Simulation summary

crystal; system; functional; remark; initial-state chemical shift of the Zn 1s binding energy from its mean in the defect-free film [eV]; initial-state contribution to the Zn 1s binding energy shift, referenced to the same atom with no defect present [eV]
amorphous indium-zinc oxide (1:1 In:Zn); "Zn atom (bonded to 4 O; 3.24 Å from the defect) at an O vacancy holding two H (charge 0; as two H on metals; the missing O was bonded to 3 In and 1 Zn; nearest metals Zn at 1.9 Å, In at 2.1 Å, In at 2.2 Å, In at 2.8 Å and In at 3.0 Å)"; DFT-r2SCAN; "not checked against measurements; a learned potential made the glass; with the core hole its sign may differ"; 0.26; 0.05